Simulation summary

When holes in F2 Ge1 (No. 19) is calculated with r2SCAN + spin-orbit coupling, the (S²σ/τ)_max at T = 300 K is 6.6 ×10¹⁰ W/(m K² s), the (S²σ/τ)_max at T = 600 K is 17 ×10¹⁰ W/(m K² s) and the (S²σ/τ)_max at T = 900 K is 26 ×10¹⁰ W/(m K² s).

When PtP2S6 (C2) is calculated with HSE06 + spin-orbit coupling, the S (undoped, τ ∝ 1/DOS, 900 K) is 129 μV/K.

When In1 La1 Te2 (No. 38) (at 300 K) is calculated with r2SCAN+rVV10, the frequency at which the normalised accumulated lattice thermal conductivity reaches 50% is 52 cm⁻¹ and the frequency at which the normalised accumulated lattice thermal conductivity reaches 90% is 101 cm⁻¹.

When holes in CdCl2-type CdBr2 (R-3m) is calculated with r2SCAN + spin-orbit coupling, the (S²σ/τ)_max at T = 300 K is 50 ×10¹⁰ W/(m K² s), the (S²σ/τ)_max at T = 600 K is 76 ×10¹⁰ W/(m K² s) and the (S²σ/τ)_max at T = 900 K is 83 ×10¹⁰ W/(m K² s).

We ran r²SCAN on Ca1 N1 O2 Ta1 (No. 26) and found that its spontaneous electric polarisation (P$_{s}$) is 27.9 μC cm⁻², its ferroelectric switching barrier (upper bound) is 11.8 meV per atom, its polar double-well depth (upper bound) is 11.8 meV per atom, its upper bound on the theoretical polarization switching field is 8.5 MV/cm and its energy of the nonpolar reference structure relative to the polar phase is 11.8 meV per atom.

When Ag2 F6 Ge1 (No. 14) is calculated with r²SCAN, the vibrational Helmholtz free energy at 50 K is 47 meV per atom, the vibrational Helmholtz free energy at 100 K is 42 meV per atom, the vibrational Helmholtz free energy at 200 K is 24 meV per atom, the vibrational Helmholtz free energy at 298 K is -4 meV per atom, the vibrational Helmholtz free energy at 600 K is -128 meV per atom and the vibrational Helmholtz free energy at 1000 K is -349 meV per atom.

We ran r²SCAN on Cu3 P1 S1 Se3 (No. 8) (remark: signs depend on the cell's orientation) and found that its piezoelectric modulus d$_{31}$ is -0.1 pC/N, its piezoelectric modulus d$_{32}$ is -0.3 pC/N, its piezoelectric modulus d$_{33}$ is 0.8 pC/N and its piezoelectric modulus d$_{35}$ is 0.1 pC/N.

We ran HSE06 + spin-orbit coupling on holes in B2 Cd1 H8 (No. 102) and found that its Seebeck coefficient α for a doping density of 1e+18/cm³ at 600 K is 781 μV/K, its Seebeck coefficient α for a doping density of 1e+19/cm³ at 600 K is 583 μV/K, its Seebeck coefficient α for a doping density of 1e+20/cm³ at 600 K is 387 μV/K and its Seebeck coefficient α for a doping density of 1e+21/cm³ at 600 K is 206 μV/K.